Task: estimate the r²SCAN result for Ag2CuRbS2 in I4/mmm (lattice fixed to that of RbNa2CuS2) (remark: without LO-TO splitting).
Answer: highest zone-center phonon frequency 374 cm⁻¹

Q: What does HSE give for Ag3O4Sb in P-43n (+2% uniaxial deformation along [110], cell otherwise fixed) (remark: without LO-TO splitting)?
A: The highest zone-center phonon frequency is 718 cm⁻¹.

Q: What does HSE give for Ca6S5Se in C2/m (at 2 gigapascals)?
A: The calculated smallest direct gap is 3.926 eV.

Task: estimate the HSE03 result for GaI4NaRb2 in P2/m.
Answer: calculated smallest direct gap 3.713 eV